Simulation summary

Within HSE06 (partly with r2SCAN force constants) + Boltzmann transport (3- and 4-phonon and isotope scattering), wurtzite GaN (averaged over directions) (remark: only informally compared with measurements) is found to have a phononic thermal conductivity k_ph at 200 K of 401 W/(m K), a phononic thermal conductivity k_ph at 300 K of 239 W/(m K), a phononic thermal conductivity k_ph at 400 K of 169 W/(m K) and a phononic thermal conductivity k_ph at 600 K of 105 W/(m K). In the lab, it shows a thermal conductivity of 2 W/(cm K) (wurtzite).
Ge_Si–Ga_Si in alpha-quartz SiO2 (P3221, No. 154) (charge -1, atom: Ga with 4 O at 1.81 to 1.83 Å, part of the defect) was studied in PBEsol ΔSCF on r2SCAN geometries (remark: such values missed their lab check, which had only other elements), where its Ga 2p binding energy minus that of gallium substituting for silicon in charge state -1 equals 0.03 eV.
The reaction SiH4 → SiH3* + H* (opening one of the surface's Si-Si bonds) on Si(100)-(2×1), with one Cl on each dimer atom (1.18 nm² cell, gas at 10 Pa) was studied in transition-state theory on HSE06-D3(BJ)//r2SCAN+rVV10 (remark: r2SCAN+rVV10 missed its lab check on sticking probabilities; the product can fall back, so it assumes a further step that takes 1 s; with estimated vibrations), where its log10(r_net / s⁻¹) per site at 150 °C, competing reactions neglected equals -24.1, its log10(r_net / s⁻¹) per site at 250 °C, competing reactions neglected equals -19.1, its log10(r_net / s⁻¹) per site at 350 °C, competing reactions neglected equals -16.1 and its log10(r_net / s⁻¹) per site at 450 °C, competing reactions neglected equals -15.4.
Hf on C's site in C (Fd-3m) (net spin 1 μB at charge +1 and 0 μB at charge 0) was studied in HISS (remark: such values missed their lab check), where its relaxation energy in charge state +1, from the equilibrium geometry of charge state 0 equals 0.32 eV, its Huang–Rhys S of the final charge state +1 after a vertical transition at the geometry of charge state 0 equals 8.3, its energy of the effective phonon mode at charge +1, 1D configuration coordinate for the +1/0 transition equals 39 meV, its relaxation energy in charge state 0, from the equilibrium geometry of charge state +1 equals 0.33 eV, its Huang–Rhys S of the final charge state 0 after a vertical transition at the geometry of charge state +1 equals 7.8 and its energy of the effective phonon mode at charge 0, 1D configuration coordinate for the +1/0 transition equals 42 meV.
Within r²SCAN, zinc blende AlN co-doped with 16.7% Zn and 16.7% Si on the cation sites (stress-free, one quasi-random Al32Zn8Si8N48 cell) (remark: not checked against measurements) is found to have a unit-cell dimension a of 4.367 angstrom.
A surface Ru atom (bonded to 2 H and 9 Ru; level with the adsorbate-free surface's top heavy atom; one of 3 alike) beside reacted Ti(NMe2)4 (turned into C8H25N4Ti (with H from the slab, with no bond to the surface)) on Ru(0001), with a full layer of H in fcc hollows (coverage 0.99 per nm²) was studied in r2SCAN+rVV10 (remark: other products may be lower), where its shortest Ru-H bond distance equals 1.87 angstrom, its longest Ru–H bond length equals 1.88 angstrom, its shortest Ru–Ru bond length equals 2.59 angstrom and its longest Ru–Ru bond equals 2.72 angstrom.
Within rev-vdW-DF2//r2SCAN+rVV10, the ligand transfer O* + Htfac → O-H* + tfac* (tfac = trifluoroacetylacetonate), which hands tfac to a top Zn atom (originally bonded to 3 O) on clean wurtzite ZnO(10-10) surface (1.34 nm² cell) (remark: not checked against measurements) is found to have a pre-reaction adsorption energy, negative for a bound state of -1.10 eV, a reaction energy from the separated reactants to the product of -1.73 eV and a reaction energy (from the separated reactants to the product, in the surface's lowest form found) of -2.06 eV.
Within PBEsol on HSE06 geometries, a vacancy of In next to interstitial H in InGaZnO4 (P2/m) (Ga and Zn ordered in rows, charge -1, spin 1/2, on the In site with 6 O at a mean 2.19 Å, about Cs symmetry, nucleus: Ga with 5 O at 1.87 to 2.17 Å, 4.8 Å from the atom with the most spin, mean of 2 alike) is found to have a ⁶⁹Ga quadrupolar coupling constant C_Q of 7.52 MHz and a spin density integrated over the atom's Voronoi cell of -0.001 electrons.
Within optB88-vdW//r2SCAN+rVV10, the reaction MoF6 → MoF5* + F* (opening one of the surface's Si-N bonds) on amorphous Si2N2O surface model with NH2, OH and NH groups at respective areal densities of 1.7, 3.4 and 3.4 nm⁻² (1.18 nm² cell) (remark: not checked against measurements; its edge-sharing tetrahedra may be unusually reactive; one patch of a glass that a learned potential made; the slab has a lower form) is found to have a ΔE_r for forming the adsorbed products from the non-interacting reactants of -1.58 eV.
Within ωB97M-V/SMD//B3LYP-D4 with 12 explicit outer waters, 1:1 complex formation in water (RuO2F(OH)(H2O) + HF ⇄ RuO2F2(H2O)2) (remark: not checked against measurements, and ωB97M-V/SMD's mean absolute error on binding constants is 1.8 log units) is found to have a logarithmic equilibrium constant log K at 25 °C of -0.7 and a standard reaction Gibbs energy at 25 °C of 4.2 kJ/mol.
Within HSE06 ΔSCF on r2SCAN geometries, a metal with a share of the trapped electrons at an O vacancy holding one H (charge -1; with two electrons trapped on metals) in amorphous In-Ga-Zn oxide (In:Ga:Zn = 1:4:1) (remark: not checked against measurements; a learned potential made the glass; some sites may ionize in a larger cell; some sites include a lasting rearrangement of the glass; most sites are probably less stable than at charge +1) is found to have a Ga 2p binding energy shift scatter (1σ, 7 sites where the selected atom is Ga) of 0.41 eV.
Within r2SCAN+rVV10, an N atom (bonded to 2 H and C) of gaseous butylamine (BuNH2) (isolated molecule) is found to have a bond length d(N-H) of 1.01 angstrom and a bond length d(N-C) of 1.46 angstrom.
the reaction SiH2OH* → SiH2* + OH* on Ru/Si-terminated CsCl-type RuSi(110) was studied in r2SCAN+rVV10//rev-vdW-DF2 (remark: the same calculation in rev-vdW-DF2 missed its lab check; the saddle is mainly another motion than the bond's breaking), where its reaction barrier measured from the adsorbed reactant equals 1.49 eV.
Within PBE0-D3(BJ)//ωB97X-D3(BJ), the gas-phase dissociative ionization e⁻ + AlH(NMe2) → Al(NMe2) + H⁺ + 2 e⁻ (remark: not checked against measurements) is found to have a reaction threshold energy from thermochemistry at 0 K of 15.44 eV.
The reaction [C5H7O2]* + Mo(NMe2)4 → NMe2* + [C5H7O2]Mo(NMe2)3* (Mo(NMe2)4 = tetrakis(dimethylamido)molybdenum) at a full inhibitor layer of acetylacetone (enol) (bound by Hacac + OH* → C5H7O2* + H2O; 3.6 per nm²), less one molecule per cell, on OH-terminated amorphous Al2O3 (7.2 OH nm⁻²) (1.11 nm² cell, gas at 10 Pa) was studied in transition-state theory on HSE06-D3(BJ)//r2SCAN+rVV10 (remark: not checked against measurements; a higher saddle may lie on the way; an unconfirmed saddle; one patch of a glass that a learned potential made; the product can fall back, so it assumes a further step that takes 1 s; the slab has a lower form; with estimated vibrations), where its log10(r_net / s⁻¹) per site at 150 °C, competing reactions neglected equals -31.7, its log10(r_net / s⁻¹) per site at 250 °C, competing reactions neglected equals -29.1 and its log10(r_net / s⁻¹) per site at 350 °C, competing reactions neglected equals -27.4.
the gas-phase dissociative electron attachment e⁻ + Rh(acac)(CO) → Rh(CO)⁻ + acac (acac: acetylacetonato) was studied in B2GP-PLYP-D3(BJ)//ωB97X-D3(BJ) (remark: not checked against measurements), where its reaction threshold energy from thermochemistry at 0 K equals 1.91 eV.
a free-standing (001) film of 6 cation layers cut from tetragonal (P42/nmc) ZrO2 (indexed on a 3.6 × 3.6 × 5.2 Å cell, with 3 H2O taken up on each face per 26 Å² cell) was studied in HSE06 on r2SCAN+rVV10 geometries (remark: not checked against measurements; the film left that phase as it relaxed, and what it became depends on the search), where its surface excess energy per unit area relative to the parent crystal and gaseous H2O at 0 K, averaged over both sides equals -0.430 J/m² and its E − E_ref (ref.: bulk monoclinic P21/c with isolated H2O at 0 K) equals -20.4 meV per cation.
Within RPBE//rev-vdW-DF2, conversion of surface-bound cyclo[C(CH)CHCHCHCH] to cyclo[C(C)CHCHCHCH] by O adatoms, with OH* as co-product, on Ir(211) (remark: not checked against measurements) is found to have a reaction energy at infinite separation of the adsorbed species of -0.20 eV.
parallel bilayer InSe with AbbA BccB stacking (at +1% biaxial strain, sites lettered from the bottom, anions in capitals) was studied in r2SCAN+rVV10 (remark: not checked against measurements), where its vertical separation between the closest atomic planes of neighboring layers equals 3.104 angstrom, its potential step (top vacuum minus bottom vacuum) equals 3.5 mV, its interlayer shear mode (SM) frequency for rigid layers equals 13.1 cm-1, its interlayer breathing mode of rigid layers equals 22.9 cm-1, its average electrostatic potential at the top-layer atoms relative to the bottom-layer atoms equals 2.7 mV and its Δn_e transferred from the lower to the upper layer equals 0.26 ×10¹² cm⁻².
the aqueous [MoF2(OH)4]²⁻ ion (octahedral, triplet) was studied in B3LYP-D4/C-PCM with no outer waters, where its O–H bond length for the most positively charged H equals 0.970 angstrom, its zero-point energy correction equals 142.1 kJ/mol and its number of atoms directly bonded to the molybdenum atom equals 6.
Within r2SCAN+rVV10//rev-vdW-DF2, *Ti(N(CH3)2)2Cl2 + *Al(C2H5)2 → *Ti(N(CH3)2)2Cl + *Al(C2H5)2Cl on Al3Ti(110) (Al-terminated) (remark: the same calculation in rev-vdW-DF2 missed its lab check; may include the slab's own magnetism) is found to have an activation energy relative to the separately adsorbed reactants of 0.60 eV.
an isolated pair of neutral Ni and Tc atoms (lowest electronic state found, spin-unrestricted) was studied in scalar-relativistic Hartree-Fock (remark: unlike r2SCAN's), where its N_α − N_β at R = 1.1 Å equals 3, its N_α − N_β at R = 1.5 Å equals 5, its N_α − N_β at R = 1.8 Å equals 7 and its N_α − N_β at R = 2 Å equals 7.
Within optB88-vdW on rev-vdW-DF2 geometries, an ordered monolayer of the thiol C10H5F17S (R-SH → RS* + H*, R = 1H,1H,2H,2H-perfluorodecyl, H* on a surface anion) on bare monoclinic HfO2(-111) (remark: not checked against measurements; a small difference, which magnifies errors; at one density or more, protons moved, so the layer isn't quite the equation's product) is found to have a differential reaction energy per molecule from 2.29 to 3.44 molecules/nm² (negative = favorable) of -2.1 eV.
An O atom (bonded to 1 In and 2 Ga; 2.97 Å from the defect) at interstitial H (charge +1; as a hydroxyl; nearest metals Ga at 2.4 Å, Ga at 2.5 Å, In at 2.5 Å, Ga at 2.8 Å and Ga at 2.9 Å) in a-In-Ga-O (cation ratio In:Ga = 1:5) was studied in LAK on r2SCAN geometries (remark: such values missed their lab check; a learned potential made the glass), where its ¹⁷O quadrupolar coupling constant C_Q equals 4.68 MHz.